DFT results

[rev-vdW-DF2] NO substituting for S in freestanding monolayer 2H-MoS2 (remark: the same atoms are lower as another defect): preferred charge state when the Fermi level lies at the middle of the band gap = 0.00 e
[r²SCAN+rVV10] S-substitutional Ge in freestanding ML 2H-WS2: preferred charge state when the Fermi level lies at the middle of the band gap = 0.00 e
[r²SCAN+rVV10] vanadium on W's site in free-standing monolayer WSe2 (2H) under 2% biaxial compression: preferred charge state when the Fermi level lies at the middle of the band gap = -1 e